Compound; Symmetry; Case; Theory; Ionization energy [eV]
ordered Zr0.5Ti0.5F3; R-3m, #166; (01-12) facet, top layer F, then ZrTiF4, from the bulk band edges; r²SCAN+U; 4.17
Gd3MnAlS7; P63; (10-10) surface, ending in half a plane of Mn over 2 S, from the bulk band edges; r2SCAN; 5.05
fergusonite YNbO4; -; (110) facet, top layer YO, then O, from the bulk band edges; r2SCAN; 5.66
Fe(SeO3)F; P21/c, #14; (100) facet, top layer O, then Se, from the bulk band edges; HSE06; 9.10
Sr2Fe2OSe2F2; I4/mmm; (001) surface, ending in half a plane of Se over Sr, from the bulk band edges; r2SCAN; 5.31
ZnInGaSe4; I-4, #82; (110) facet, top layer half a plane of InSe2, then Se, from the bulk band edges; r²SCAN+rVV10; 6.31
CaSi2B2O8; P-1; (100) surface, ending in O over SiO, from the bulk band edges; HSE06; 8.95
BaPd2Se4; P21/m, #11; (001) facet, top layer BaSe, then Se, from the bulk band edges; HSE06; 3.83
YAl3Cl12; P3112; (10-10) surface, ending in 2 Cl over 2 Al, 4 Cl, 2 Cl, Y (out of YCl2) and 4 Cl, from the bulk band edges; HSE06; 9.51
Ca4ZrN4; P-1, #2; (2-21) facet, top layer CaN (out of Ca4ZrN4), then Ca3ZrN3 (out of Ca4ZrN4) and Ca4ZrN4, from the bulk band edges; r2SCAN; 2.99
Sr5As2OS; P4/mmm, #123; (001) facet, top layer SrS, then Sr, from the bulk band edges; HSE06; 3.96
AgS2O6F2; P21/c, #14; (010) facet, top layer half a plane of F, then O, half a plane of O, S, S, O, O, 2 O (out of 3 O), half a plane of F and 2 Ag, from the bulk band edges; r2SCAN; 8.14